The (001) surface plane of monoclinic HfSe2 (hafnium(IV) selenide) (P21/c) (13.2 Å film) was studied in DFT (r2SCAN), where its electron affinity equals 4.33 eV. the (010) CdSb-type zinc monoantimonide surface (3.9 Å film) was studied in DFT (LDA), where its electron affinity equals 3.67 eV. Within r²SCAN+rVV10, a sheet of Zr3SnS8 (P-3m1) (3 layers) is found to have an electron affinity of 6.58 eV. A sheet of Ge3H (with Br for the outermost H) was studied in r²SCAN+D3(BJ), where its electron affinity equals 5.11 eV. the (100) tetragonal RuWO4 surface (P-421m) (9.5 Å film) was studied in DFT (PBEsol), where its electron affinity equals 5.58 eV. the (10-10) rhombohedral ordered Mg0.5Zn0.5O surface (R-3m) (5.2 Å film) was studied in rev-vdW-DF2, where its electron affinity equals 3.63 eV. A S_W^{×} center in a sheet of WSSe (36-atom cell) was studied in DFT (PBEsol) (remark: doubtful), where its electron affinity equals 4.34 eV. the (11-20) rhombohedral ZnK4P2 surface (R-3m) (13.9 Å film) was studied in DFT (PBE), where its electron affinity equals 1.58 eV. Within revPBE+D3(BJ), the (11-20) surface of Cd2SSe (P3m1) (4.3 Å film) is found to have an electron affinity of 3.60 eV. Within DFT (PBE), the (100) orthorhombic Al2GaIn2Sb5 surface (Imm2) (4.5 Å film) is found to have an electron affinity of 3.78 eV. The (11-20) surface of wurtzite SiGe (P63mc) (11.9 Å film, hydrogen-capped) was studied in HSE06@PBE, where its electron affinity equals 3.11 eV. Within DFT (PBEsol), a neutral Sb-on-Bi antisite (next to 3 Se and 3 Te) in a sheet of BiSbSeTe2 (20-atom cell) (remark: doubtful) is found to have an electron affinity of 4.98 eV. Within DFT (PBEsol), the (100) orthorhombic Ag2GeS3 surface (Cmc21) (11.7 Å film) is found to have an electron affinity of 4.53 eV. the (11-20) rhombohedral SnMgAs2 surface (R3m) (8.6 Å film) was studied in DFT (PBEsol), where its electron affinity equals 4.53 eV. In the lab, GeTe (R3m) shows an electron affinity of 4.2 eV (2e+20 carriers per cm³, from Al-Al2O3-GeTe junction, tunnelling). Within HSE06@PBE, the (11-20) surface of α-GeTe (R3m) (10.4 Å film) is found to have an electron affinity of 4.00 eV. A 2D sheet of hexagonal ordered InTe0.5Se0.5 (P63mc) (2 layers) was studied in rev-vdW-DF2 (remark: doubtful), where its electron affinity equals 4.59 eV.